Computed values

Calculations on SiOH(ads) → OH(ads) + Si(ads) on the Mo(321) surface with harmonic transition-state theory on r²SCAN+rVV10//rev-vdW-DF2 (remark: the same calculation in rev-vdW-DF2 missed its lab check on barriers) yield a log₁₀ of the forward rate constant k$_{f}$ (s⁻¹) at 200 °C of 11.1, a log₁₀ of the forward rate constant k$_{f}$ (s⁻¹) at 300 °C of 11.4, a log₁₀ of the forward rate constant k$_{f}$ (s⁻¹) at 400 °C of 11.6 and a log10 k$_{b}$ (s⁻¹ per site, unit coverages) at 300 °C of 2.2. Calculations on aqueous Ge-O scission with H$_{3}$PO$_{4}$ as the etching species (Ge(OH)F$_{2}$-OGe(OH)$_{3}$ cluster for GeO$_{2}$) (3 further explicit waters, etchant at 1 mol/L, associative path) with LC-ωPBE-D3(BJ)/SMD//B3LYP-D4 (remark: this method missed its lab check; the change with temperature is unreliable) yield a log₁₀(k$_{TST}$/s⁻¹) per bond (80 °C, [etchant] = 1 M) of 7.6 and a log₁₀(k$_{TST}$/s⁻¹) per bond (160 °C, [etchant] = 1 M) of 7.4.